crystal  space group  system  theory  principal ¹⁴N hyperfine value (smallest in size) [MHz]  principal ¹⁴N hyperfine value (middle in size) [MHz]  principal ¹⁴N hyperfine value (largest in size) [MHz]  core-polarization part of the isotropic ¹⁴N hyperfine coupling [MHz]
beta-silicon nitride  P63/m  Mn incorporated on the Si sublattice, charge +1, spin 1, about Cs symmetry, nucleus: N with 2 Si at 1.75 to 1.76 Å and 1 Mn at 1.78 Å, 1.78 Å from the atom with the most spin, mean of 2 alike  HSE06  1.53  -2.70  -6.83  -0.38